Simulation summary

DFT-HSE06 run on Cu2MgSe2 in P21 finished: calculated energy gap = 1.15 eV